formula & space group & case & theory & remark & result \\
\hline
zinc technetium oxide Zn$_{15}$TcO$_{16}$ & Cm, No. 8 & (20$\bar{1}$) surface plane & r²SCAN & - & specific surface energy 1.15 J/m² \\
TlFeO3 & Pnma & - & HSE06 & - & net magnetic moment μ 0.00 μB per atom \\
thorium nitride iodide & P4/nmm, No. 129 & - & r2SCAN+rVV10 & - & ρ 7.92 g/cm^3; signed distance to the hull of all other phases (positive above) -370 meV/atom; cohesive energy 6.26 eV per atom \\
copper mercury telluride CuHgTe$_{2}$ & I$\bar{4}$2d, No. 122 & (103) surface plane & r²SCAN & - & E$_{vac}$ − E$_{F}$ 5.14 eV \\
potassium tantalate & Pm$\bar{3}$m, No. 221 & - & an optimally tuned hybrid (PBE-based) & - & tuned percentage of short-range HF exchange 24.2 %; Wannier spread Ω of the orbital used for tuning 1.22 Å² \\
Nb-Cu-Al compound NbCuAl$_{2}$ & P4/mmm, No. 123 & - & r²SCAN & - & bulk modulus 148 GPa \\
hafnium zinc nitride Hf$_{2}$ZnN & Cmcm, No. 63 & (150) surface plane & RPBE & on (150), nearest to Hf, at a higher saddle than the lowest, with the bond at 1.15 Å & RPBE energy of the N$_{2}$ dissociation transition state relative to the gas-phase molecule and clean surface -0.057 eV \\
NaCaBi & P4/nmm & - & r2SCAN+rVV10 & - & shear modulus 5 GPa; Young's modulus E 13 GPa \\
bismuth gallium selenide BiGa$_{2}$Se$_{4}$ & P4/nnc, No. 126 & - & r²SCAN & - & cell volume per atom 28.0 Å³ per atom \\
ternary skutterudite Ge$_{3}$Ir$_{2}$S$_{3}$ & R$\bar{3}$, No. 148 & - & r²SCAN & - & shear modulus 87 GPa; Young's modulus E 215 GPa \\
HoO(NO3) & Aem2 & (100) surface & r2SCAN+rVV10 & 4f levels left out & electron affinity χ from a semilocal functional 5.04 eV; semilocal IP 8.28 eV \\
strontium calcium indium nitride Sr$_{2}$Ca$_{2}$In$_{2}$N & I4$_{1}$/amd, No. 141 & neutral v$_{\mathrm{N}}$ & r²SCAN & - & total magnetic moment change ΔM upon vacancy formation 0.00 Bohr magnetons \\
Co2Ni5 & C2/c & - & r2SCAN+rVV10 & - & site magnetic moment (max.) 2.02 Bohr magnetons; magnetization 1.18 T; magnitude of the spin polarisation P at the Fermi energy 73 %; lowest energy among non-FM spin configurations, referenced to FM 51 meV per magnetic atom \\
strontium samarium aluminum oxide SrSmAlO$_{4}$ & I4mm, No. 107 & neutral v$_{\mathrm{O}}$ & r²SCAN & 4f moments left out & total magnetic moment change ΔM upon vacancy formation 0.00 Bohr magnetons \\
L12 scandium trialuminide & - & P$_{\mathrm{i}}$ & r²SCAN & - & excess volume of the cell with one added P atom over the pristine cell 20.9 Å^3; change in total magnetic moment of the cell on adding one P atom 0.00 Bohr magnetons \\
iron nickel phosphide FeNiP & P$\bar{6}$2m, No. 189 & - & r²SCAN & - & shear modulus 78 GPa; Young's modulus E 202 GPa \\
(100)-oriented cesium zirconate surface & Cmcm, No. 63 & - & r2SCAN+rVV10 & - & specific surface energy 0.46 J/m² \\
Zn$_{3}$TeSe$_{2}$ & Cc, No. 9 & - & r2SCAN+rVV10 & - & net magnetic moment μ 0.00 μB per atom \\
Ni-Al compound NiAl$_{2}$ & Fm$\bar{3}$m, No. 225 & - & r²SCAN & - & bulk modulus 123 GPa \\
Zr-Hg compound Zr$_{5}$Hg$_{3}$ & P4/mmm, No. 123 & - & r²SCAN & - & formation enthalpy -0.21 eV per atom \\
ZnBe2S3 & Cmc21 & (100) surface & r²SCAN & - & valence band maximum below the vacuum level 6.86 eV \\
Co-Ni compound Co$_{4}$Ni$_{5}$ & I4/mmm, No. 139 & (301) surface plane & RPBE & - & RPBE molecular adsorption energy of H$_{2}$O -0.12 eV \\
palladium silver telluride Pd$_{5}$AgTe & P4/mmm, No. 123 & - & r²SCAN & - & ρ 10.61 g/cm^3; signed distance to the hull of all other phases (positive above) 3 meV/atom; cohesive energy 3.85 eV per atom; total DOS at the Fermi energy 0.38 per eV per atom \\
Zn$_{4}$SeS$_{3}$ & R3m, No. 160 & - & G0W0@r2SCAN & - & quasi-particle gap from single-shot GW 3.15 eV \\
Ti8N5 & R-3m & neutral N vacancy & r²SCAN & - & total magnetic moment change ΔM upon vacancy formation 0.00 Bohr magnetons \\
ruthenium oxide Ru$_{2}$O$_{5}$ & C2/c, No. 15 & - & r²SCAN & - & net magnetic moment μ 0.00 μB per atom \\
nickel gallium silicide Ni$_{6}$GaSi & P4/mmm, No. 123 & - & r²SCAN & - & site magnetic moment (max.) 0.27 Bohr magnetons; magnetization 0.17 T; magnitude of the spin polarisation P at the Fermi energy 74 %; lowest energy among non-FM spin configurations, referenced to FM 13 meV per magnetic atom \\
Zr-Pt-Ga compound ZrPtGa & Pnma, No. 62 & - & r²SCAN & - & bulk modulus 168 GPa \\
BiInSe2 & C2/m & - & r2SCAN+rVV10 & - & shear modulus 12 GPa; Young's modulus E 33 GPa \\
Hf3Zr9O4 & R32 & (01-15) surface & r²SCAN & - & specific surface energy 2.11 J/m² \\
SrPrCuSe3 & Pnma & (012) surface & r2SCAN+rVV10 & - & specific surface energy 0.73 J/m² \\
lithium terbium sulfide LiTbS$_{2}$ & R$\bar{3}$m, No. 166 & - & rev-vdW-DF2 & - & formation enthalpy -1.95 eV per atom \\